Formula & Space group & System & Theory & Remark & Result \\
\hline
CH$_{3}$C(O)CHC(CH$_{2}$)O adsorbate on Ru(10$\bar{1}$5) & - & - & r²SCAN+rVV10//rev-vdW-DF2 & the same calculation in rev-vdW-DF2 missed its lab check & formation energy (gas-phase references: CH$_{4}$, H$_{2}$O, H$_{2}$) 3.58 eV \\
MoH$_{2}$ adsorbate on Mo(110) & - & - & optB88-vdW//rev-vdW-DF2 & the same calculation in rev-vdW-DF2 missed its lab check & formation energy relative to Mo(s) and H$_{2}$(g) -0.19 eV \\
cyclo[C(CF3)CHC(CF3)OSiHO] adsorbed on Rh(111) & - & - & r²SCAN+rVV10//rev-vdW-DF2 & the same calculation in rev-vdW-DF2 missed its lab check; the slab's lower magnetic state isn't used & E$_{form}$ relative to HF, CH$_{4}$, H$_{2}$O, SiH$_{4}$ and H$_{2}$ gases 5.88 eV \\
vacant O site near the boundary between non-crystalline HfO$_{2}$ and non-crystalline InGaZn$_{4}$O$_{7}$ & - & d = 1.8 Å from interface 1 into a-HfO$_{2}$, local coordination 3 × Hf, E$_{F}$ = E$_{V}$ (a-InGaZn$_{4}$O$_{7}$), μ ref. O$_{2}$ molecule & HISS & one site in one model; the defect moves or rebonds away from this site; a lower structure may be missing; not checked against measurements & ΔE$_{f}$, charge state +2 -3.88 eV \\
F_i in a-In-Ga-Zn-O (In:Ga:Zn = 5:1:3) & - & site average, E$_{F}$ at the conduction-band edge, referenced to ½F$_{2}$ & HSE06 (relaxed in HSE06) & a learned potential made the glass; not checked against measurements & ΔE$_{f}$ (charge -1) -2.84 eV \\
star-C4 adsorbed on Al/Rh-terminated RhAl(110) & - & star-C4: three bare carbon atoms around a fourth & optB88-vdW//rev-vdW-DF2 & the same calculation in rev-vdW-DF2 missed its lab check & energy of formation from CH$_{4}$(g) and H$_{2}$(g) 9.95 eV \\
O_i in a-In-Ga-Zn-O (In:Ga:Zn = 1:2:1) & - & at a site where it rests at charge 0 as a peroxide ion, with O bonded to In at 2.11 Å, Zn at 2.11 Å, and O bonded to Ga at 1.85 Å, In at 2.32 Å, Fermi level at the conduction band minimum, against ½O2 & DFT-HSE06 & a learned potential made the glass; not checked against measurements, and a related check on crystals missed; a single hole may be bound too weakly; one site in one model & ΔE$_{f}$ (charge -1) 0.21 eV \\
Al3Sc & Pm-3m & neutral Al vacancy, rich limits set by the pure elements or spontaneous vacancies, ignoring other compounds & PBEsol on r²SCAN geometries & not checked against measurements & formation energy under Al-rich conditions 1.57 eV; formation energy under Sc-rich conditions 0.94 eV \\
O_i in a-In-Ga-Zn-O (In:Ga:Zn = 4:1:1) & - & at a site where it rests at charge 0 as a peroxide ion, with O bonded to Zn at 2.08 Å, In at 2.16 Å, and O bonded to In at 2.18 Å, In at 2.31 Å, Zn at 2.36 Å, Fermi level at the conduction band minimum, against ½O2 & HSE06 (relaxed in HSE06) & a learned potential made the glass; not checked against measurements, and a related check on crystals missed; one site in one model & ΔE$_{f}$ (charge 0) 0.63 eV; ΔE$_{f}$ (charge -1) 0.55 eV; ΔE$_{f}$ (charge -2) -0.40 eV \\
Al(CH3CH(CH2)CH3)(EtCp) adsorbed on Al/Ni-terminated NiAl(110) & - & - & rev-vdW-DF2 & this method missed its lab check & formation energy E$_{f}$ with respect to solid aluminum and gaseous CH$_{4}$ and H$_{2}$ 7.94 eV \\
SiI$_{3}$ surface species on a NiSi$_{2}$(111) slab with silicon termination & - & - & r²SCAN+rVV10//rev-vdW-DF2 & the same calculation in rev-vdW-DF2 missed its lab check; some starts fell apart, so it may be short-lived & formation energy (gas-phase references: HI, SiH$_{4}$, H$_{2}$) -3.50 eV \\
CoO(tmeda) adsorbed on Co(0001) & - & tmeda: tetramethylethylenediamine & RPBE//rev-vdW-DF2 & the same calculation in rev-vdW-DF2 missed its lab check & energy of formation from Co(s), CH$_{4}$(g), NH$_{3}$(g), H$_{2}$O(g) and H$_{2}$(g) 7.47 eV \\
interstitial oxygen in amorphous gallium zinc oxide (Ga:Zn = 2:1) & - & at a site where it rests at charge 0 as a peroxide ion, with O bonded to Ga at 1.89 Å, Ga at 2.00 Å, Zn at 2.45 Å, and O bonded to Zn at 1.97 Å, Ga at 2.07 Å, Fermi level at the conduction band minimum, against ½O2 & HISS & a learned potential made the glass; not checked against measurements, and a related check on crystals missed; one site in one model & ΔE$_{f}$ (charge 0) 1.07 eV; ΔE$_{f}$ (charge -2) -2.55 eV \\
CH3C(CH)CH adsorbed on N-terminated ε-TaN(10-11) & - & - & optB88-vdW//rev-vdW-DF2 & the same calculation in rev-vdW-DF2 missed its lab check & energy of formation from CH$_{4}$(g) and H$_{2}$(g) 2.24 eV \\
O vacancy near the interfaces of HfO$_{2}$ over SiO$_{2}$ on Si(001) & - & 0.5 Å into the amorphous SiO2 from interface 2, the first interface of SiO2 with HfO2, at a site bonded to 2 Hf + 1 Si, Fermi level at the VBM of Si, against O2 molecules & DFT-r2SCAN & one site in one model; a nearby site is lower; a lower state of another sort isn't counted; not checked against measurements & ΔE$_{f}$, charge state +1 5.75 eV \\
CHCHCCCHC adsorbed on Ir(211) & - & - & optB88-vdW//rev-vdW-DF2 & the same calculation in rev-vdW-DF2 missed its lab check & energy of formation from CH$_{4}$(g) and H$_{2}$(g) 6.01 eV \\
SiF2I adsorbed on Si-terminated tetragonal WSi2(112) & - & - & optB88-vdW//rev-vdW-DF2 & the same calculation in rev-vdW-DF2 missed its lab check; some starts fell apart, so it may be short-lived & formation energy with HF(g), SiH$_{4}$(g), HI(g) and H$_{2}$(g) as reference species -4.37 eV \\
CH$_{3}$N(C)CH$_{3}$ adsorbate on Cu(111) & - & - & optB88-vdW//rev-vdW-DF2 & the same calculation in rev-vdW-DF2 missed its lab check & formation energy (gas-phase references: CH$_{4}$, NH$_{3}$, H$_{2}$) 3.61 eV \\
F on O's site in amorphous InGaZnO4 & - & at an O site originally bonded to Ga at 1.84 Å, Ga at 1.88 Å, Zn at 2.03 Å, Fermi level at the conduction band minimum, against ½F2 and ½O2 & DFT-HSE06 & a learned potential made the glass; not checked against measurements; one site in one model; in a larger cell the conduction band may take its electrons; includes a lasting rearrangement of the glass & ΔE$_{f}$ (charge -1) 1.72 eV \\
CH$_{2}$CCH(ads) on hex. MoSi$_{2}$(10$\bar{1}$1) (Si-term.) & - & - & RPBE//rev-vdW-DF2 & the same calculation in rev-vdW-DF2 missed its lab check & energy of formation from CH$_{4}$(g) and H$_{2}$(g) 3.78 eV \\
SiH$_{3}$SiH$_{2}$ surface species on a Mo$_{3}$Si(110) slab with silicon termination & - & - & r²SCAN+rVV10//rev-vdW-DF2 & the same calculation in rev-vdW-DF2 missed its lab check; an adsorbate has partly split & energy of formation from SiH$_{4}$(g) and H$_{2}$(g) -2.07 eV \\
CH$_{3}$C(C)C(CH)CH$_{3}$ adsorbed on Ru/Si-terminated CsCl-type RuSi(110) & - & - & RPBE//rev-vdW-DF2 & the same calculation in rev-vdW-DF2 missed its lab check & energy of formation from CH$_{4}$(g) and H$_{2}$(g) 8.18 eV \\
adsorbed SiN(CH$_{3}$)$_{2}$ on Si/Ti-terminated Ti$_{5}$Si$_{3}$(0001) & - & - & optB88-vdW//rev-vdW-DF2 & the same calculation in rev-vdW-DF2 missed its lab check; the program warned about an electronic state & formation energy with CH$_{4}$(g), NH$_{3}$(g), SiH$_{4}$(g) and H$_{2}$(g) as reference species 0.07 eV \\
CH3CHCH adsorbed on Si-terminated C54-TiSi2(111) & - & - & optB88-vdW//rev-vdW-DF2 & the same calculation in rev-vdW-DF2 missed its lab check & energy of formation from CH$_{4}$(g) and H$_{2}$(g) 2.34 eV \\